Computed values

When a free-standing 2D crystal of WReS<sub>3</sub>Se (Cm) (1 layer) is calculated with r2SCAN+D3(BJ), the mean nearest-neighbour distance is 2.404 Å, the vertical distance between the top and bottom atoms is 3.381 Å, the unit-cell edge length a is 3.181 Å and the b-axis lattice constant is 5.542 Å.
We ran DFT (PBEsol) on a thin (001)-oriented layer of BaMg<sub>2</sub>Au (about 13 Å thick (on the ordered crystal's own axes), with Li for the outermost Mg) and found that its mean nearest-neighbour distance is 2.908 Å, its vertical distance between the top and bottom atoms is 11.31 Å and its nearest-neighbor distance between a substituted site and the rest of the film is 2.766 Å.
We ran r2SCAN meta-GGA on the (100) surface of Ga5P4Sb (I-4) (4.4 Å film) and found that its mean nearest-neighbour distance is 2.375 Å, its distance between the top and bottom atomic planes of the slab is 3.785 Å and its shortest nearest-neighbor distance is 2.150 Å.
We ran r2SCAN meta-GGA on the (11-20) surface of InCrO2 (R-3m) (6.0 Å film) and found that its mean nearest-neighbour distance is 1.993 Å, its distance between the top and bottom atomic planes of the slab is 4.458 Å and its shortest nearest-neighbor distance is 1.871 Å.
When the (110) surface of Ti2TaNb8 (C2/m) (8.6 Å film) is calculated with r2SCAN meta-GGA, the mean nearest-neighbour distance is 2.688 Å, the distance between the top and bottom atomic planes of the slab is 7.784 Å and the shortest nearest-neighbor distance is 2.526 Å.
We ran r2SCAN meta-GGA on RuRh<sub>3</sub>(100) (I4/mmm) (9.4 Å film) and found that its mean nearest-neighbour distance is 2.618 Å, its distance between the top and bottom atomic planes of the slab is 7.464 Å and its shortest nearest-neighbor distance is 2.587 Å.
When the (001) surface of Au2Al (Pnma) (17.7 Å film) is calculated with r2SCAN meta-GGA, the mean nearest-neighbour distance is 2.638 Å, the distance between the top and bottom atomic planes of the slab is 16.59 Å and the shortest nearest-neighbor distance is 2.591 Å.
We ran r2SCAN meta-GGA on Ti<sub>6</sub>CrGa<sub>5</sub>(001) (Immm) (18.0 Å film) and found that its mean nearest-neighbour distance is 2.677 Å, its distance between the top and bottom atomic planes of the slab is 16.13 Å and its shortest nearest-neighbor distance is 2.560 Å.
When a thin (001)-oriented layer of Y<sub>5</sub>GeTe<sub>4</sub> (about 9 Å thick, with La for the outermost Y) is calculated with DFT (PBEsol), the mean nearest-neighbour distance is 2.948 Å, the vertical distance between the top and bottom atoms is 6.649 Å and the nearest-neighbor distance between a substituted site and the rest of the film is 2.877 Å.
We ran r2SCAN meta-GGA on Nb<sub>3</sub>W<sub>2</sub>Mo<sub>2</sub>(10-11) (R-3m) (11.5 Å film) and found that its mean nearest-neighbour distance is 2.655 Å, its distance between the top and bottom atomic planes of the slab is 10.36 Å and its shortest nearest-neighbor distance is 2.475 Å.
When Sr<sub>6</sub>Rh<sub>2</sub>Ag(11-20) (P-31m) (11.0 Å film) is calculated with r2SCAN meta-GGA, the mean nearest-neighbour distance is 2.893 Å, the distance between the top and bottom atomic planes of the slab is 9.630 Å and the shortest nearest-neighbor distance is 2.734 Å.
When a thin (100)-oriented layer of ZrAu<sub>2</sub>Al<sub>2</sub> (about 8 Å thick, with In for the outermost Al) is calculated with DFT (PBEsol), the mean nearest-neighbour distance is 2.641 Å and the vertical distance between the top and bottom atoms is 8.137 Å.